Simulation summary

## TaMo [Cmmm], (100) surface, 6.4 Å film
r2SCAN meta-GGA results
remark: doubtful: it includes the strain energy of another functional's geometry
γ_surf: 3.55 J m-2

## zinc-blende boron monophosphide [F-43m], (110) surface plane, 6.4 Å thick film
DFT-LDA results
remark: doubtful: it includes the strain energy of another functional's geometry
γ_surf: 2.34 J m-2

## trigonal InBNAs [P3m1], nitrogen-site sulfur (SN), 11.1% S doping
DFT (PBEsol) results
unit-cell edge length a: 3.471 Å
cell parameter along the c axis: 5.864 Å
average distance from the dopant site to its nearest neighbor: 1.931 Å
per-atom volume change ΔV/V0: 3.403 %

## monoclinic InGaSSe [Cm], two-dimensional structure, 1 ML
PBE0@PBE results
remark: doubtful
CBM depth below vacuum: 3.45 eV